thermal ALD of Ni on Ni(111) using Ni(Me-amd)2 followed by O$_2$ and then CH$_3$OH, doses: 10 Pa for 2 s then 100 Pa for 10 s then 100 Pa for 10 s, with 5 s purges, Me-amd: N,N'-dimethylacetamidinate; a mean-field microkinetic model on optB88-vdW//rev-vdW-DF2 (worse than guessing on published processes) (remark: this model missed its lab check; the model has no sink for the precursor's carbon, so any that stays limits growth; saturation is unsure, as dense layers rebuild the surface; self-limited growth); net growth per cycle (GPC) of Ni at 200 °C 1.5 atoms/nm²; net growth per cycle (GPC) of Ni at 300 °C 1.5 atoms/nm²; net growth per cycle (GPC) of Ni at 400 °C 1.5 atoms/nm²